Calculated properties

Calculations on the (0001) surface of NiGeO3 in R-3 with the study of adsorption in HSE06+D4 (starting from r2SCAN's structures) yield an OH adsorption energy (HSE06+D4) of 1.31 eV.